DFT results

[r2SCAN+rVV10] OH-terminated amorphous SiO2 (4.1 OH nm⁻²), etch step (*O)3SiF + MeOH(g) → (*O)2SiF(OCH3) + *OH (MeOH breaking the Si-O back bond), attack on the 1.63 Å bond of the Si with pre-reaction bonds to F (1.58 Å) and O (1.60, 1.61, 1.63 Å), in a cell of 1.45 nm² (remark: one patch of a glass that a learned potential made; one site of one small amorphous model; the reference surface relaxed to a lower form; the surface is metastable, as it has a lower form): length of the newly formed Si–O bond in the product = 1.63 Å, length of the newly formed O–H bond in the product = 0.97 Å